## Sn2Sb3As3 (space group #42)
DFT-PBEsol results
remark: doubtful: the cell and its end members may not have kept one structure
ΔE_mix vs. Pmm2 SnSb3 and Pmm2 SnAs3: -9.039 meV per atom